Task: estimate the r²SCAN+rVV10 result for vacancy-compensated Sr-doped HfO2 (monoclinic, P21/c) with 3.12% Sr on cation sites and 1.56% vacancies on O sites (+1% biaxial strain relative to the polar phase's (111) plane, lowest-energy orientation for this phase, one Hf31SrO63 SQS cell).
Answer: ECN(Sr) 5.7, mean bond length around Sr 2.407 Å, ECN(Hf) 6.6, mean bond length around Hf 2.116 Å, ECN(O) 3.3 and mean bond length around O 2.115 Å

Task: estimate the r²SCAN+rVV10 result for tetragonal (P42/nmc) Hf0.5Zr0.5O2 with Sr on 3.12% of the cation sites and compensating vacancies on 1.56% of the O sites (clamped to the polar phase's (001) plane at -1% biaxial strain, in its own lowest orientation, one quasi-random Zr16Hf15SrO63 cell).
Answer: ECN(Sr) 6.9, mean bond length around Sr 2.437 Å, ECN(Hf) 6.4, mean bond length around Hf 2.124 Å, ECN(Zr) 6.7 and mean bond length around Zr 2.148 Å

Q: What does r²SCAN+rVV10 give for antipolar orthorhombic (Pbca) ZrO2 with Sr on 3.12% of the cation sites and compensating vacancies on 1.56% of the O sites (clamped to the polar phase's (001) plane at -2% biaxial strain, in its own lowest orientation, one quasi-random Zr31SrO63 cell)?
A: The ECN(Sr) is 6.3, the mean bond length around Sr is 2.456 Å, the ECN(Zr) is 6.7, the mean bond length around Zr is 2.145 Å, the ECN(O) is 3.4 and the mean bond length around O is 2.145 Å.